Calculated properties

amorphous In-Ga-Zn-O (In:Ga:Zn = 2:1:3), H atom (neighbours In at 1.86 Å (which has 5 O); nearest O at 2.40 and 2.54 Å) at interstitial H (charge -1; as H on metal; nearest metals In at 1.9 Å, In at 2.5 Å, In at 2.5 Å, Zn at 2.5 Å and Ga at 2.7 Å); LAK on r2SCAN geometries (remark: such values missed their lab check, which had only other elements; a learned potential made the glass; usually not the lowest form at this charge); quadrupole coupling C_Q of ²H 0.036 MHz; field-gradient asymmetry η 0.29
dissociation of adsorbed AlH$_2$(acac) into adsorbed AlH$_2$ and adsorbed acetylacetonate on the (111) surface of Pt, acac: acetylacetonate; harmonic transition-state theory on optB88-vdW//rev-vdW-DF2 (remark: the same calculation in rev-vdW-DF2 missed its lab check on barriers; a bond is so stretched that an adsorbate may be little more than its pieces; the path may rise further; only an estimate, as no saddle converged; further bonds break past the saddle); log10 of the backward rate constant in s⁻¹ (300 °C, per site at unit coverages) 4.3
PF3 adsorbed on Ni-terminated δ-Ni2Si(100) (axes b < a < c) precovered with 1.9 PF3 per nm², supercell area of 1.05 nm²; optB88-vdW//rev-vdW-DF2 (remark: the same calculation in rev-vdW-DF2 missed its lab check on clean surfaces); adsorption energy (negative if bound) -1.63 eV; change in adsorption energy from the clean surface (positive if weaker) 0.00 eV
clean (100) face of silicon with p(2×2)-ordered buckled dimers, band of the rock of CH3 bonded to N (the highest in wavenumber of 3 such; 3 modes per cell) at the reacting site after the step HfCp(NMe2)3 → Hf(C5H5)(NMe2)2* + NMe2*, 1.2 nm² surface cell; DFT-PBEsol (remark: not checked against measurements; the product may have lower forms); infrared intensity (per cell, field normal to the surface) 9.1 km/mol
zinc blende gallium phosphide, N$_{\mathrm{P}}$–H$_{\mathrm{i}}$, charge +1, atom: N with 1 H at 1.03 Å and 3 Ga at 2.06 Å, part of the defect; HSE06 ΔSCF on r2SCAN geometries (remark: such values missed their lab check; one k-point can split like atoms by about 0.3 eV); core-level N 1s binding-energy shift (relative to N on P's site at charge 0) 0.89 eV
Ti2AlN (space group P63/mmc), Be migration by the vacancy mechanism, on Al's site, paired with a vacancy of Al; optB86b-vdW on r2SCAN geometries (remark: not checked against measurements); solute-vacancy binding energy (positive if they attract) -0.04 eV
amorphous In-Zn-O with In:Zn = 1:3, 54 Zn atoms, quenched structure 7, no defects; DFT-r2SCAN (remark: such values missed their lab check; a learned potential made the glass); mean size of the quadrupole coupling C_Q of ⁶⁷Zn (over all) 18.9 MHz; mean size of the quadrupole coupling C_Q of ⁶⁷Zn (over the 45 bonded to 4 O) 18.3 MHz; mean size of the quadrupole coupling C_Q of ⁶⁷Zn (over the 8 bonded to 5 O) 19.0 MHz
Cl$_2$ adsorbed on the clean AlN(10-10) surface, adsorbed as the whole molecule, 1.08 per square nanometre; r2SCAN+rVV10 (remark: at best metastable, as a reacted form is lower in r2SCAN+rVV10); shortest bond from adsorbate Cl to surface Al 2.23 Å; largest change in Cl-Cl bond length on adsorption 0.254 Å